First-principles data

With GGA-PBEsol, we obtain for the AlSb(010) surface (Cm) (8.0 Å film) an E_vac − E_F of 4.41 eV. In experiments on AlSb (zincblende, F-43m), the work function is 4.86 eV. With MS-PBEl, we obtain for the Mg3HfAu4(110) surface (P4/mmm) (11.4 Å film) an E_vac − E_F of 4.01 eV. With optPBE-vdW, we obtain for the ZrNbMn2(110) surface (P4/mmm) (8.7 Å film) an E_vac − E_F of 4.40 eV. With LDA, we obtain for the (100) surface of LaAu2Ag2 (I4/mmm) (6.0 Å film) an E_vac − E_F of 3.93 eV. With GGA-PBEsol, we obtain for the VRu2Zn(110) surface (Fm-3m) (8.4 Å film) an E_vac − E_F of 4.85 eV. With GGA-PBEsol, we obtain for the WRu12(001) surface (Im-3) (7.1 Å film) an E_vac − E_F of 4.89 eV. Calculations on a (110) slab of Zr2NbIn (about 12 Å thick) with HSE yield an E_vac − E_F of 4.29 eV. With BLYP, we obtain for the (100) surface of CaSc2Zn9 (C2/m) (4.3 Å film) an E_vac − E_F of 2.81 eV. Calculations on the CuSn4(101) surface (P4/nbm) (6.4 Å film) with r²SCAN yield an E_vac − E_F of 4.23 eV. With r2SCAN+D3(BJ), we obtain for the RuRhAlSi(110) surface (F-43m) (8.3 Å film) an E_vac − E_F of 4.92 eV. With GGA-PBEsol, we obtain for a 2D sheet of SbSe2 an E_vac − E_F of 5.26 eV. With BEEF-vdW, we obtain for a (100) slab of Y2Ni2Sn (about 7 Å thick (on the ordered crystal's own axes), with Pt for the outermost Ni) an E_vac − E_F of 3.41 eV. With GGA-PBEsol, we obtain for the LaRuPdSi2(100) surface (I-4m2) (8.2 Å film) an E_vac − E_F of 4.05 eV. Calculations on the (001) surface of Ru2O5 (C2/m) (9.7 Å film) with r2SCAN+SOC yield an E_vac − E_F of 6.51 eV. Calculations on the Nb2Ti3C5(110) surface (C2/m) (8.7 Å film) with GGA-PBEsol yield an E_vac − E_F of 3.61 eV. With r²SCAN, we obtain for the TaSn2(0001) surface (P6422) (7.4 Å film) an E_vac − E_F of 4.25 eV. With HISS, we obtain for the Nb2Rh5Pt5(100) surface (C2/m) (15.6 Å film) an E_vac − E_F of 4.57 eV. With GGA-PBEsol, we obtain for the (11-20) surface of Co2AgAl (P-6m2) (8.0 Å film) an E_vac − E_F of 4.29 eV. Calculations on the Pd2Au2Ag3(001) surface (C2/m) (12.5 Å film) with MS-B86bl yield an E_vac − E_F of 4.24 eV. Calculations on the Au3Ag8(100) surface (C2/m) (4.4 Å film) with HISS (remark: doubtful) yield an E_vac − E_F of 4.42 eV. Calculations on the Hf4InC2Sb(11-20) surface (P-6m2) (6.7 Å film) with r²SCAN yield an E_vac − E_F of 3.66 eV. With GGA-PBEsol, we obtain for the Ca3Ag3AsSb2(10-10) surface (P-62m) (6.3 Å film) an E_vac − E_F of 3.27 eV. With LDA, we obtain for the V_Ga (q = 0) defect (site 1 of 3) in a sheet of InGa3Se4 (32-atom cell) (remark: doubtful) an E_vac − E_F of 5.75 eV. Calculations on the Ag3Al4(11-20) surface (R-3m) (7.4 Å film) with TASK yield an E_vac − E_F of 4.05 eV.